Calculated properties

NaCl-type SeSn, -3% strain applied along the [111] axis / DFT (PBEsol) / lattice parameter along the a axis: 5.925 Å / ρ: 6.320 g/cm³ / average nearest-neighbour interatomic distance: 2.962 Å / shortest bond length from Se to its first coordination sphere: 2.962 Å / longest Se bond length in the first coordination shell: 2.962 Å / mean ε_trans: 1.080 %; vs lab value: unstrained SeSn (cF8, Fm-3m): a = 6.02 Å; unstrained SeSn (orthorhombic distorted rock salt, Pnma): density 6.18 g/cm³ (300 K)
AlAuTi [F-43m] / RPA@r2SCAN / E_f: -0.42 eV atom⁻¹
N6NbTa5 [I4/mmm] / r2SCAN+SOC (remark: doubtful: the cell and its end members may not have kept one structure) / enthalpy of mixing ΔH_mix from the Pm-3m end members NbN and TaN: -1.669 meV atom⁻¹
CuO2Sr [Cmcm] / PET-OMat-S (machine-learned potential) / cell volume per atom: 14.7 Å³ per atom